Simulation summary

the reaction Ti(CH3)Cl3* → Ti(CH3)Cl2* + Cl* on Si-terminated C54-TiSi2(111) precovered with 3.7 N(CH3)2 per nm², 1.36 nm² cell by harmonic transition-state theory on RPBE//rev-vdW-DF2 (remark: the barrier may be far too high, as the path may not begin at the reactant's lowest pose; the saddle has no imaginary mode on a rigid slab; the surface itself rearranges; the layer rearranges into a higher form than its reference, and a lower one may exist; may be too fast, as any rise to the separated fragments isn't counted) → decadic logarithm of the forward rate coefficient in s⁻¹ at 200 °C -24.8, decadic logarithm of the forward rate coefficient in s⁻¹ at 300 °C -18.6, decadic logarithm of the forward rate coefficient in s⁻¹ at 400 °C -14.3, log10 γ (reaction probability per gas-phase collision with the surface, no blocking by the layer, 300 °C) -35.5
zinc-blende GaAs [F-43m], Pt on Ga's site, charge +1, no free-carrier scattering, 1e20 defects/cm³ by r2SCAN + T-matrix and Boltzmann transport (remark: this method missed its lab check on dopants that give free carriers; the defect's scattering is probably a little low; rough, as its electronic state depends on the k-points; rough, as its distortion may be an artifact of one k-point; sensitive to a small gap between the defect's levels) → mean defect-induced phonon scattering rate at 0.5 THz 3.1 ns⁻¹, mean defect-induced phonon scattering rate at 1 THz 300 ns⁻¹, mean defect-induced phonon scattering rate at 1.5 THz 80 ns⁻¹, mean defect-induced phonon scattering rate at 2 THz 85 ns⁻¹, mean defect-induced phonon scattering rate at 3 THz 68 ns⁻¹, mean defect-induced phonon scattering rate at 4 THz 53 ns⁻¹